With DFT (r2SCAN), we obtain for Pd7InPo2 (space group P4mm) a volume per atom of 18.2 A^3/atom.

With DFT (r2SCAN), we obtain for Li6SnGe2O9 (space group C2) an E_form of -2.10 eV/atom.

With r²SCAN (on a learned potential's structures, which DFT didn't relax again where its forces were small, with any size correction from that potential's own relaxations), we obtain for Na2BeF4 (disodium tetrafluoroberyllate) (space group Fddd) (ion: Na, by: vacancy, directions: 3) a 3D percolation barrier for vacancy-mediated Na migration of 0.84 eV.

With DFT (r2SCAN), we obtain for C: diamond with 1 S, 2 Si and 1 H added, and 3 C removed, in charge state −1, structure 7b1e15 an energy difference ΔE with respect to the starting configuration of -8.17 eV.